1. Ru3Pt2 (R-3m, no. 166): r2SCAN mass per unit volume 16.18 g/cm³, ΔE vs. competing phases 25 meV per atom, cohesive energy (E_coh) 6.05 eV atom⁻¹, DOS(E_F) 0.86 per eV per atom
2. Y6Hf12Ga4N9 (C2/m, no. 12): PBEsol mass per unit volume 10.32 g/cm³, ΔE vs. competing phases 15 meV per atom, DOS(E_F) 0.42 per eV per atom
3. LiBe2AlTe4 (Pc): r2SCAN mass per unit volume 4.50 g/cm³, ΔE vs. competing phases 33 meV per atom, cohesive energy (E_coh) 3.36 eV atom⁻¹
4. Y9Bi2RuSe6 (R-3, no. 148): r2SCAN+rVV10 mass per unit volume 6.47 g/cm³, ΔE vs. competing phases 59 meV per atom, cohesive energy (E_coh) 5.34 eV atom⁻¹, DOS(E_F) 0.37 per eV per atom
5. SrAg2O2 (P4_12_12, no. 92): r2SCAN mass per unit volume 6.01 g/cm³, ΔE vs. competing phases 35 meV per atom, cohesive energy (E_coh) 3.94 eV atom⁻¹
6. NiHf(BO3)2 (R-3, no. 148): r2SCAN mass per unit volume 6.12 g/cm³, ΔE vs. competing phases 4 meV per atom, cohesive energy (E_coh) 6.71 eV atom⁻¹
7. InAl11O17 (P63/mmc): r2SCAN mass per unit volume 3.66 g/cm³, ΔE vs. competing phases 38 meV per atom, cohesive energy (E_coh) 6.26 eV atom⁻¹
8. CsAu3Ga4 (P4/mmm, no. 123): r2SCAN+rVV10 mass per unit volume 8.84 g/cm³, ΔE vs. competing phases 78 meV per atom, cohesive energy (E_coh) 3.26 eV atom⁻¹, DOS(E_F) 0.32 per eV per atom
9. In2HfI6 (P2_1/c, no. 14): r2SCAN+rVV10 mass per unit volume 5.55 g/cm³, ΔE vs. competing phases -22 meV per atom, cohesive energy (E_coh) 3.12 eV atom⁻¹
10. MgMn2Cr2Te5 (P6_3/mmc, no. 194): r2SCAN mass per unit volume 5.98 g/cm³, ΔE vs. competing phases 93 meV per atom, cohesive energy (E_coh) 3.17 eV atom⁻¹, DOS(E_F) 0.37 per eV per atom
11. Sn3O2F2 (P2_1/c, no. 14): r2SCAN+rVV10 mass per unit volume 5.81 g/cm³, cohesive energy (E_coh) 4.40 eV atom⁻¹
12. Ir3In3Ge4 (Im-3m, no. 229): r2SCAN mass per unit volume 10.91 g/cm³, ΔE vs. competing phases -57 meV per atom, cohesive energy (E_coh) 4.73 eV atom⁻¹, DOS(E_F) 0.31 per eV per atom
13. KMg4P3 (R-3m, no. 166): r2SCAN mass per unit volume 2.05 g/cm³, ΔE vs. competing phases 26 meV per atom, cohesive energy (E_coh) 3.02 eV atom⁻¹
14. NaYb2HfTa7C9 (R3m, no. 160), non-spin-polarized: r2SCAN mass per unit volume 11.92 g/cm³, cohesive energy (E_coh) 7.40 eV atom⁻¹, DOS(E_F) 0.375 per eV per atom
15. Nd2Pd2Pb (P4/mbm, no. 127): r2SCAN mass per unit volume 9.74 g/cm³, ΔE vs. competing phases -37 meV per atom, DOS(E_F) 0.55 per eV per atom
16. Ni3Mo4O15 (P-1, no. 2): r2SCAN+U+rVV10 mass per unit volume 5.16 g/cm³, ΔE vs. competing phases 36 meV per atom
17. NaMoSeS (P-1, no. 2): r2SCAN+rVV10 mass per unit volume 5.17 g/cm³, ΔE vs. competing phases 23 meV per atom, cohesive energy (E_coh) 4.21 eV atom⁻¹
18. Be3Al2Si6O18 (P6/mcc): r2SCAN mass per unit volume 2.63 g/cm³, ΔE vs. competing phases -5 meV per atom, cohesive energy (E_coh) 6.44 eV atom⁻¹ [measured: density = 2.64 g/cm³ (hexagonal)]
19. LaRu2Si (Cmcm, no. 63): vdW-DF-cx mass per unit volume 8.22 g/cm³, ΔE vs. competing phases 34 meV per atom, DOS(E_F) 0.65 per eV per atom
20. Pr2OBr2 (P-4m2, no. 115): rev-vdW-DF2 mass per unit volume 6.35 g/cm³, ΔE vs. competing phases -10 meV per atom
21. Ru4ZnGeSi3 (Cmcm, no. 63): r2SCAN mass per unit volume 8.96 g/cm³, ΔE vs. competing phases 88 meV per atom, cohesive energy (E_coh) 5.39 eV atom⁻¹, DOS(E_F) 0.21 per eV per atom
22. PtCu2Be9 (P-4m2, no. 115): r2SCAN mass per unit volume 6.22 g/cm³, ΔE vs. competing phases 58 meV per atom, cohesive energy (E_coh) 4.23 eV atom⁻¹, DOS(E_F) 0.12 per eV per atom
23. C40 tantalum disilicide: r2SCAN mass per unit volume 9.11 g/cm³, cohesive energy (E_coh) 6.22 eV atom⁻¹, DOS(E_F) 0.313 per eV per atom [measured: density = 9.1 g/cm³ (C40)]
24. CoSc2O4 (Pnma): r2SCAN+U mass per unit volume 4.48 g/cm³, ΔE vs. competing phases 152 meV per atom
25. MgInGaS4 (P4_122, no. 91): r2SCAN mass per unit volume 3.89 g/cm³, ΔE vs. competing phases 36 meV per atom, cohesive energy (E_coh) 3.71 eV atom⁻¹
26. Co7Ge (Pmm2, no. 25): r2SCAN mass per unit volume 9.15 g/cm³, ΔE vs. competing phases 54 meV per atom, cohesive energy (E_coh) 4.59 eV atom⁻¹, DOS(E_F) 0.66 per eV per atom
27. Pt6SnBi (Cmcm, no. 63): PBEsol mass per unit volume 18.11 g/cm³, ΔE vs. competing phases 65 meV per atom, DOS(E_F) 0.59 per eV per atom
28. GaAlO3 (P2_1/m, no. 11): r2SCAN mass per unit volume 4.83 g/cm³, ΔE vs. competing phases 19 meV per atom, cohesive energy (E_coh) 5.67 eV atom⁻¹
29. titanium dioxide-II: r2SCAN+U+rVV10 mass per unit volume 4.34 g/cm³, ΔE vs. competing phases -149 meV per atom [measured: density = 4.33 g/cm³ (columbite TiO2-II)]
30. BiScO4 (I4_1md, no. 109): r2SCAN+rVV10 mass per unit volume 6.85 g/cm³, ΔE vs. competing phases 40 meV per atom, cohesive energy (E_coh) 5.21 eV atom⁻¹
31. MgZrAl2 (P4/mmm, no. 123): r2SCAN mass per unit volume 3.84 g/cm³, ΔE vs. competing phases 53 meV per atom, cohesive energy (E_coh) 4.05 eV atom⁻¹, DOS(E_F) 0.27 per eV per atom
32. K2Cu7Sn2O12 (C2/m, no. 12): r2SCAN+U+rVV10 mass per unit volume 4.87 g/cm³, ΔE vs. competing phases 94 meV per atom